We ran PBEsol on HSE06 geometries on a vacant O site in hafnium oxide in Pca2₁, #29 (charge +1, spin 1/2, on the O site with 3 Hf at a mean 2.10 Å, about C1 symmetry, nucleus: Hf with 6 O at 2.03 to 2.18 Å, 3.9 Å from the atom with the most spin) (remark: hardly checked against measurements for such a metal; the electron may be partly the host's own; the orbital term is left out, and may be large; the isotropic part lacks core polarization) and found that its isotropic component of the ¹⁷⁷Hf hyperfine tensor is 106 MHz and its ¹⁷⁷Hf anisotropic hyperfine parameter b (A∥ = a + 2b) is 8.01 MHz.